formula & theory & r‡(N–N), breaking bond [angstrom] & transition-state imaginary-mode wavenumber with immobile slab atoms, sign dropped [cm-1] & net adsorbate charge at the transition state from Bader analysis [e] & ΔE$_{ZPE}$‡ for the forward reaction [eV] \\
\hline
the reaction NH2NH* → NH2* + NH* on Ni(111) & rev-vdW-DF2 & 1.92 & 483 & -0.54 & -0.12 \\